Simulation summary

formula	symmetry	system	functional	formation energy [eV/atom]
Zr3MoN6	No. 36	-	r2SCAN	-1.38
NbSe	No. 11	-	r²SCAN+rVV10	-0.88
Sr12Co5FeGa6As6O18	C222	-	PBEsol	-1.95
Ge3WN4	No. 15	-	r2SCAN	-0.24
K2PtAs2	Cmcm	-	r2SCAN	-0.62
GdIrO3	Pnma	-	r2SCAN	-2.21
MnFeF6	P21/c	-	r²SCAN+U	-2.70
CoSnO4	No. 10	-	r²SCAN+U+rVV10	-1.39
(ClF6)(BF4)	No. 85	-	r2SCAN	-1.35
Na3(ClO4)(O2)	No. 111	-	r2SCAN	-0.77
Mo3Fe2	No. 127	spin-restricted	r2SCAN	0.45
Fe3Co2Ga3	R3m	-	r2SCAN	-0.07
ZnZrTe3	P21/m	-	r²SCAN+rVV10	-0.78
MgNi3Pd4	No. 123	-	PBEsol	-0.20
CoFeSe3	Pmn21	-	r²SCAN+rVV10	-0.25
Pa2Ti2Sn4O13	No. 1	-	r2SCAN	-2.68